Computed values

With PBEsol ΔSCF on r2SCAN+rVV10 geometries, we obtain for a C atom (bonded to H and 2 C; one of 3 alike) of intact adsorbed pyridine on bare (101) surface of anatase TiO2 (coverage 0.86 per nm²) a core-level C 1s binding energy (from the vacuum level of the adsorbate-free surface, calibrated to one measured line) of 290.91 eV.
Calculations on a C atom (in C2H7O2Si; bonded to 3 H and O) of the adsorbed product of the step O-SiMe(OMe)2* + H2O → O-SiMe(OH)(OMe)* + MeOH (earlier: SiMe(OMe)3 binds at O-H and loses OMe as MeOH) on amorphous SiO2 with a surface OH density of 4.1 nm⁻² (coverage 0.69 per nm²) with PBEsol ΔSCF on r2SCAN+rVV10 geometries (remark: its lab check passed, but had no case like this; one small patch, and a learned potential made the glass; the surface is metastable, as it has a lower form; the product may have lower forms) yield a core-level C 1s binding energy (from the vacuum level of the adsorbate-free surface, calibrated to one measured line) of 292.16 eV.
With HSE06 ΔSCF on r2SCAN+rVV10 geometries, we obtain for a C atom (in C6H14NSi; bonded to H, N and 2 C; one of 2 alike) of reacted SiH3(NiPr2) (split into C6H14NSi (on N and Si), H (on Si) and 2 × H (on N)) on pristine β-Si3N4(0001) (coverage 0.67 per nm²) (remark: its lab check passed, but had no case like this; the surface is metastable, as it has a lower form; other products may be lower) a core-level C 1s binding energy (from the vacuum level of the adsorbate-free surface, calibrated to one measured line) of 291.11 eV.
With r2SCAN ΔSCF on r2SCAN+rVV10 geometries, we obtain for a C atom (in C8H17Cu2N2; bonded to H, N and 2 C; one of 2 alike) of the adsorbed product of the step O-H* + [Cu(iPr-amd)]2 → O-Cu2(iPr-amd)* + HiPr-amd (iPr-amd = N,N'-diisopropylacetamidinato) on hydroxylated (0001) surface of α-Al2O3 with a bridging OH density of 15.3 nm⁻² (coverage 0.73 per nm²) (remark: its lab check passed, but had no case like this; the product may have lower forms) a core-level C 1s binding energy (from the vacuum level of the adsorbate-free surface, calibrated to one measured line) of 290.29 eV.
With r2SCAN ΔSCF on r2SCAN+rVV10 geometries, we obtain for a C atom (bonded to 3 H and N; one of 8 alike) of intact adsorbed Sn(NMe2)4 on hydroxylated monoclinic HfO2(-111), with 2.3 terminal OH and 2.3 bridging OH per nm² (coverage 0.76 per nm²) (remark: its lab check passed, but had no case like this; at best metastable, as a reacted form is lower) a core-level C 1s binding energy (from the vacuum level of the adsorbate-free surface, calibrated to one measured line) of 290.40 eV.